rocksalt-structured AlN with 8.33% of its cation sites taken by Ca and 8.33% by Ti (σ = 0, single SQS configuration, Al40Ca4Ti4N48) was studied in r2SCAN+rVV10, where its N effective coordination number equals 5.7 and its average length of bonds to N equals 2.052 Å.
the gas-phase ion-pair formation e⁻ + SiCl2(NH3) → SiCl(NH3)⁺ + Cl⁻ + e⁻ was studied in PBE0-D3(BJ)//ωB97X-D3(BJ) (remark: not checked against measurements), where its thermodynamic energy threshold E_thr at 0 K equals 7.15 eV.